Calculated properties

* Rh(acac)(cod) adsorbed on Rh(100), acac: acetylacetonate, cod: 1,5-cyclooctadiene: detailed balance with unit sticking on r2SCAN+rVV10//rev-vdW-DF2 (remark: the same calculation in rev-vdW-DF2 missed its lab check on binding energies; some starts fell apart, so it may be short-lived) base-10 logarithm of the desorption rate constant in s⁻¹ at 200 °C -23.5, base-10 logarithm of the desorption rate constant in s⁻¹ at 300 °C -15.9, base-10 logarithm of the desorption rate constant in s⁻¹ at 400 °C -10.7
* alpha-Al2O3 (R-3c), Ge on Al's site next to Hf on Al's site, charge -1, spin 1/2, about C3 symmetry, nucleus: Ge with 3 O at 2.01 Å, part of the defect and with the most spin: PBEsol on HSE06 geometries (remark: the isotropic part lacks core polarization) isotropic hyperfine coupling A_iso of the ⁷³Ge nucleus -153 MHz, ⁷³Ge dipolar hyperfine constant T (A∥ = a_iso + 2T) -28.7 MHz
* adsorbate-free Cu(100) surface, ordered monolayer of the thiol C11H22S (R-SH → RS* + ½ H2, R = undec-10-enyl), Γ = 5.26 molecules nm⁻², 2/cell: rev-vdW-DF2 (remark: this kind of calculation missed its lab check; without the metal adatoms that real thiolates bind) monolayer height, measured from the uncoated surface's highest atom to the molecules' highest atom with H omitted 14.2 Å
* pristine GaAs(110), N atom (in C6H18N3Ti; bonded to 2 C and Ti; one of 2 alike) of the adsorbed product of the step Ti(NMe2)4 → Ti(NMe2)3* + NMe2*, coverage = 0.74/nm2: PBEsol ΔSCF on r2SCAN+rVV10 geometries (remark: not checked against measurements; the product may have lower forms; less sure, as electrons probably drifted into a level that the hole pulls down) N 1s photoemission binding-energy shift ΔEb from the N site bonded to 2 C and Ti in an isolated TDMAT molecule 0.56 eV